a-Si0.62Ge0.24B0.14O1.93 | r2SCAN+rVV10 (remark: a learned potential made the glass) | electronic dielectric constant: 2.28 | static relative permittivity: 4.27
a-Zn0.8Al0.2O1.1 | r2SCAN+rVV10 (remark: a learned potential made the glass) | electronic dielectric constant: 3.79 | static relative permittivity: 11.2
a-Si0.53Mg0.3Al0.17O1.615 | r2SCAN+rVV10 (remark: a learned potential made the glass) | electronic dielectric constant: 2.47 | static relative permittivity: 6.47
amorphous Hf60Lu40 oxynitride with 50% N | r2SCAN+rVV10 (remark: a learned potential made the glass) | electronic dielectric constant: 5.56 | static relative permittivity: 23.8
a-Al0.57Si0.43O1.715 | r2SCAN+rVV10 (remark: a learned potential made the glass) | electronic dielectric constant: 2.49 | static relative permittivity: 5.99
a-Si0.77Y0.23O1.885 | r2SCAN+rVV10 (remark: a learned potential made the glass) | electronic dielectric constant: 2.52 | static relative permittivity: 6.33
a-Zn0.45In0.39W0.16O1.515 | r2SCAN+rVV10 (remark: a learned potential made the glass) | electronic dielectric constant: 4.30 | static relative permittivity: 16.5
a-Ge0.26As0.28Te0.18Se0.28 | r2SCAN+rVV10 (remark: a learned potential made the glass) | electronic dielectric constant: 11.6 | static relative permittivity: 15.8
a-Ge0.25Sb0.35Se0.4 | r2SCAN+rVV10 (remark: a learned potential made the glass) | electronic dielectric constant: 15.5 | static relative permittivity: 27.4
a-Bi0.21Si0.1Te0.69O1.895 | r2SCAN+rVV10 (remark: a learned potential made the glass) | electronic dielectric constant: 4.44 | static relative permittivity: 22.0
a-Si0.3N0.17O0.1H0.43 (ρ = 2.040 g/cm³) | r2SCAN+rVV10 (remark: a learned potential made the glass) | electronic dielectric constant: 3.38 | static relative permittivity: 5.67
amorphous Ti35Te65 oxide | r2SCAN+rVV10 (remark: a learned potential made the glass) | electronic dielectric constant: 4.88 | static relative permittivity: 29.8
a-Si-N-C-H (28 at.% N, 20 at.% C and 16 at.% H, balance Si, ρ = 2.019 g/cm³) | r2SCAN+rVV10 (remark: a learned potential made the glass) | electronic dielectric constant: 3.99 | static relative permittivity: 6.35
a-Al0.72Si0.18Ca0.1O1.54 | r2SCAN+rVV10 (remark: a learned potential made the glass) | electronic dielectric constant: 2.68 | static relative permittivity: 8.40
a-Si0.57Hf0.29Pb0.14O1.86 | r2SCAN+rVV10 (remark: a learned potential made the glass) | electronic dielectric constant: 3.03 | static relative permittivity: 9.21
a-HfSiOxNy (Hf:Si = 62:38, O:N = 50:50) | r2SCAN+rVV10 (remark: a learned potential made the glass) | electronic dielectric constant: 4.74 | static relative permittivity: 15.7
a-Al0.57B0.43O1.5 | r2SCAN+rVV10 (remark: a learned potential made the glass) | electronic dielectric constant: 2.55 | static relative permittivity: 6.16
amorphous Sn38Zn36In26 oxide | r2SCAN+rVV10 (remark: a learned potential made the glass) | electronic dielectric constant: 4.39 | static relative permittivity: 16.1
a-Zr0.73Hf0.19Si0.08O2 | r2SCAN+rVV10 (remark: a learned potential made the glass) | electronic dielectric constant: 4.44 | static relative permittivity: 21.5
amorphous Si87Al13 oxynitride with 61% N | r2SCAN+rVV10 (remark: a learned potential made the glass) | electronic dielectric constant: 3.44 | static relative permittivity: 7.45
a-SiCaOxNy (Si:Ca = 66:34, O:N = 93:7) | r2SCAN+rVV10 (remark: a learned potential made the glass) | electronic dielectric constant: 2.62 | static relative permittivity: 7.57
a-Ge0.29Sb0.14Se0.57 | r2SCAN+rVV10 (remark: a learned potential made the glass) | electronic dielectric constant: 10.1 | static relative permittivity: 19.2
a-Hf0.82La0.18O1.91 | r2SCAN+rVV10 (remark: a learned potential made the glass) | electronic dielectric constant: 4.38 | static relative permittivity: 23.0
a-Al0.72Ti0.15Te0.13O1.64 | r2SCAN+rVV10 (remark: a learned potential made the glass) | electronic dielectric constant: 3.48 | static relative permittivity: 12.6